Simulation summary

crystal  symmetry  case  functional  remark  result  experiment
layered perovskite K$_2$MgF$_4$  -  -  r2SCAN+rVV10  -  bulk modulus 57 GPa  -
Co3 Pd1  P6$_3$/mmc  -  r²SCAN  -  shear modulus 79 GPa; Young's modulus 209 GPa  -
ordered NiGe$_{0.25}$Si$_{0.75}$(012) slab  P2$_1$/m  -  r²SCAN  -  adsorption energy of whole H2O in r2SCAN -0.53 eV  -
Y3Mg2Os  P4/mmm  -  r²SCAN  -  formation energy -0.17 eV per atom  -
chalcopyrite CaGeN$_2$  -  -  HSE  -  calculated least direct gap 4.09 eV; calculated band gap with spin-orbit coupling 4.09 eV; density 4.44 g/cm³; energy above competing phases 9 meV/atom  -
ordered MgGe$_{0.5}$Si$_{0.5}$N$_2$  Pc  -  r²SCAN  -  volume 11.2 Å³ per atom  -
B16 Os1 Pt15  Cm  -  r²SCAN  -  density 14.73 g/cm³; energy above competing phases 61 meV/atom; cohesive energy 6.17 eV/atom; states at Fermi level 0.33 per eV per atom  -
Ag2 Ge1 Mg1 Te4  I-42m  -  r2SCAN+rVV10  -  formation energy -0.28 eV per atom  -
epsilon-Ag$_3$Sn(010) slab  -  -  GGA-PBEsol  -  surface energy 0.91 J/m²  -
Bi8 Pd8 Pt1 Y7(11-26) slab  R3m  -  r²SCAN  -  surface energy 1.00 J/m²  -
B1 K2 Na1 P2(10-1) slab  C2/m  -  band alignment (HSE06, as a correction to r2SCAN+rVV10)  about 0.6 eV more on a face of like energy  margin for making hydrogen at pH 7 by HSE06 3.11 eV  -
In1 Rb1 Te1  Pnma  -  rev-vdW-DF2  -  calculated least direct gap 1.00 eV  -
ordered Mg$_{0.5}$Cd$_{0.5}$Te  P-4m2  -  G₀W₀@r2SCAN (with r2SCAN's spin-orbit coupling added)  -  calculated least direct gap by G0W0 with spin-orbit coupling 2.59 eV; calculated excess of the least direct gap over the band gap by G0W0 with spin-orbit coupling 0.00 eV  -
8H-ZnS  P63mc  -  r2SCAN+rVV10  -  flatness of the equilibrium shape 1  -
ordered HgTe$_{0.8}$Se$_{0.2}$  I-4  -  r2SCAN+rVV10  -  density 7.89 g/cm³; energy above competing phases 8 meV/atom; cohesive energy 1.81 eV/atom; states at Fermi level 0.01 per eV per atom  -
FeSi-type ruthenium monosilicide  -  -  r2SCAN+rVV10  -  volume 12.9 Å³ per atom  -
Br2 Cl1 Si1  C2/m  -  r²SCAN  -  formation energy -1.01 eV per atom  -
In1 La1 O4 Sr1(100) slab  Pca2$_1$  slab: large  the study of adsorption in HSE06+D4 (starting from r2SCAN's structures)  at this coverage  adsorption energy of H by HSE06+D4 0.64 eV  -
Ge1 O5 Sn1 Sr1  C2/c  -  G0W0 with spin-orbit coupling  -  calculated band gap 5.13 eV  -
In1 La2 Te1  P4/mmm  -  r²SCAN  the magnetic order is undecided  magnetic moment 0.00 μB per atom  -
Ag2 Hg1 Se1 Si1 Te3  P1  -  r2SCAN+rVV10  -  formation energy -0.14 eV per atom  -
Rh5 Ti1  P4/mmm  -  r²SCAN  -  volume 13.9 Å³ per atom  -
In2 Mg2 Te5  P-3m1  -  derived from HSE06, and from the study of doping limits (r2SCAN+rVV10, against HSE06's band edges)  -  span between the two doping limits 0.46 eV  -
Ge2 Mn1 Na1 O6  C2/c  -  r2SCAN+U  -  shear modulus 48 GPa; Young's modulus 122 GPa  -
Bi1 Pt2 Y5  I4/mcm  -  r²SCAN  -  shear modulus 24 GPa; Young's modulus 64 GPa  -
In1 Pt1 Sr1  Pnma  -  r²SCAN  -  volume 24.5 Å³ per atom  -
Na2SnO3  C2/m  -  HSE  -  magnetic moment 0.00 μB per atom  -
rutile TiO2  P42/mnm  -  HSE  -  calculated band gap 3.38 eV  band gap = 3.05 eV (rutile, 298 K)
PdPtBi2  P-3m1  -  r²SCAN  -  bulk modulus 107 GPa  -
Ag4 Mg1 Sc3(01-18) slab  R-3m  -  the study of adsorption in HSE06+D4 (starting from r2SCAN's structures)  -  adsorption energy of O by HSE06+D4 -2.988 eV  -
Cu1 In5 La1  P4/mmm  -  r²SCAN  -  magnetic moment 0.00 μB per atom  -
Ga1 Pd1 Sr2  Amm2  -  r2SCAN+rVV10  -  density 5.01 g/cm³; energy above competing phases 22 meV/atom; cohesive energy 3.39 eV/atom; states at Fermi level 0.60 per eV per atom  -